Computed values

| crystal | symmetry | system | theory | result |
|---|---|---|---|---|
| NbSi2 | P6222 | P trapped at a vacancy of Nb, P next to 4 Nb and 9 Si, host Si displaced off the lattice sites | DFT (r2SCAN) | P vibrational energy ħω (lowest of three modes, frozen host lattice) 28 meV; P vibrational energy ħω (middle of three modes, frozen host lattice) 29 meV; ħω_max of the three P modes (fixed host) 36 meV |
| HfN | Fm-3m | P migration by the interstitial mechanism, at rest P takes a site of N and pushes that atom out, at the highest saddle for diffusion in three dimensions, P next to 2 N and 2 Hf | DFT (r2SCAN) | vibrational quantum of P for the lower of two modes orthogonal to the reaction coordinate (rigid host) 40 meV; upper local-mode energy ħω_⊥ of phosphorus transverse to the path (frozen host) 91 meV |
| MoSi2 | I4/mmm | P hopping between interstitial positions, on the way P takes a site of Si and pushes that atom out, at the highest saddle for diffusion in three dimensions, P next to 2 Si and 4 Mo, host Si displaced off the lattice sites | DFT (r2SCAN) | vibrational quantum of P for the lower of two modes orthogonal to the reaction coordinate (rigid host) 57 meV; upper local-mode energy ħω_⊥ of phosphorus transverse to the path (frozen host) 58 meV |
| WSi2 | I4/mmm | V_Si–P complex, P next to 5 W and 9 Si | DFT (r2SCAN) | P vibrational energy ħω (lowest of three modes, frozen host lattice) 38 meV; P vibrational energy ħω (middle of three modes, frozen host lattice) 38 meV; ħω_max of the three P modes (fixed host) 41 meV |